Simulation summary

| Formula | Symmetry | System | Theory | Remark | Result |
|---|---|---|---|---|---|
| gas-phase reaction BH2Me → BH2 + Me | - | - | ωB97M(2)//PBE0-D3(BJ) | not checked against measurements | bond dissociation energy at 298 K (as an enthalpy) 446.3 kJ mol⁻¹ |
| the fcc Cu(111) / 12 Si atoms per nm² / fcc Cu(111) junction | - | listed from the bottom up, close-packed rows parallel, the two leads twinned | r²SCAN | an idealized interface; a lower structure may exist | mean Bader net charge q of the Si atoms in the interfacial layer 0.08 e; d_min(Si-Cu) 2.45 Å |
| α-alumina | - | (Va_Al + C_Al) complex, charge +1, spin 3/2, about C1 symmetry, nucleus: C with 3 O at 1.28 to 1.29 Å, part of the defect, 6.51 Å from the atom with the most spin | PBEsol on HSE06 geometries | a state with opposed spins is lower; the ground state is unsure | ¹³C isotropic hyperfine parameter a_iso -0.09 MHz; anisotropic ¹³C HFC A_aniso (A∥ = A_iso + 2A_aniso) 0.20 MHz; ∫(ρ↑ − ρ↓) dV over the atom's Voronoi cell -0.001 electrons |
| Ag interstitial in a-W36Si14N50 | - | relaxed from the largest voids, mean over sites | r²SCAN | a learned potential made the glass | Q_B(Ag) at the TS of the lowest-E_a hop 0.36 e; V_Bader(Ag) at the lowest-barrier saddle point 17.2 Å³; Ag magnetic moment at the saddle point of the easiest hop 0.0 μ_B; closest-atom distance from Ag at the transition state of the lowest-barrier diffusion hop 2.13 Å |
| the gas-phase ion-pair formation e⁻ + AlMe(OEt) → AlMe⁺ + OEt⁻ + e⁻ | - | - | r2SCAN-D4//ωB97X-D3(BJ) | not checked against measurements | E_th (thermochemical, 0 K) 9.51 eV |
| otherwise Cl-covered Si(001)-2×1 | - | reaction BCl3(g) → BCl2* + Cl* (dissociative adsorption) at the two atoms of one dimer (bare Si and bare Si), 2.36 nm² cell | r2SCAN+rVV10 | its k-points omit Γ, so the gap may be too wide | slab HOMO energy vs. vacuum before reaction -6.06 eV; pre-reaction slab LUMO (vs. vacuum) -4.90 eV |
| bare Ru(0001) | - | reaction MoO2Cl2 → MoO2Cl* + Cl* at a full inhibitor layer of acetylacetone (enol) (bound by Hacac → C5H7O2* + ½ H2; 2.5 per nm²), 1.57 nm² cell, gas at 10 Pa | transition-state theory on r2SCAN+rVV10 | not checked against measurements; from a constrained structure, not a true saddle; the top may be a constrained point on the way into the layer; with estimated vibrations | log₁₀ of the Arrhenius prefactor for the surface reaction starting from the adsorbed state, in s⁻¹, at 400 °C 13.2; log10 of the forward rate constant from the adsorbed state (s⁻¹) at 400 °C 8.0 |
| gaseous TiCl | - | name: titanium monochloride | r2SCAN-D4//ωB97X-D3(BJ) | - | VIE 7.24 eV |
| β-Si3N4(0001) with NH2 and NH coverages of 6.0 and 6.0 nm⁻² | - | etch step (*N)2(*NH)SiF + H2S(g) → (*N)2SiF(SH)···*NH2 (H2S adding across the Si-N back bond (to *NH)), 1.50 nm² cell | transition-state theory on HSE06-D3(BJ)//r2SCAN+rVV10 with a CCSD(T) cluster correction | r2SCAN+rVV10 missed its lab check on barriers | log10 reaction rate (s⁻¹ per free site, from gas, 1 Torr, 25 °C) -20.9; log10 reaction rate (s⁻¹ per free site, from gas, 1 Torr, 250 °C) -11.3; log10 reaction rate (s⁻¹ per free site, from gas, 1 Torr, 600 °C) -6.1; log10(k/s⁻¹) for barrier crossing from the adsorbed state at 25 °C -15.7; log10(k/s⁻¹) for barrier crossing from the adsorbed state at 250 °C -4.4; log10(k/s⁻¹) for barrier crossing from the adsorbed state at 600 °C 1.6 |
| niobium trialuminide | No. 139 | random substitution of niobium by aluminum, D022 structure, 3.1 per 100 lattice sites, or 12% of the Nb sites | PBEsol | - | root-mean-square displacement of atoms from their ideal lattice positions 0.05 Å; largest principal strain against the perfect crystal at equal volume (in any cell, uncertain by up to 2 points) 1.0 % |
| O interstitial at the (011) twin boundary of MnP-type NiSi | - | 3.01 solute atoms per nm² | r²SCAN | - | d_min(O-Si) 1.65 Å; d_min(O-Ni) 1.98 Å; Bader partial charge on the O solute -1.43 e; change in grain boundary normal expansion with respect to the clean boundary 0.34 Å |
| OH⁻ attack on an InCl2(H2O)-NH2 cluster representing InN with In–N bond rupture in aqueous medium | - | 3 further explicit waters, etchant at 1 mol/L, hydrolysis | ωB97M-V/SMD//B3LYP-D4 | this method missed its lab check; the metal has fewer neighbors than in many solids, so may react far more easily than its film; the metal may hold too few waters; ωB97M-V's barriers on metals are below measured ones | contribution of the gas-phase electronic energy to Δ‡G at T = 25 °C 22.4 kJ mol⁻¹; continuum solvation component of the Gibbs free energy barrier at 25 °C 20.1 kJ mol⁻¹; ΔZPVE term in ΔG‡ (25 °C) -2.2 kJ mol⁻¹; thermal enthalpy term in the activation free energy at 25 °C -1.1 kJ mol⁻¹; −TΔS‡ at 25 °C 2.1 kJ mol⁻¹ |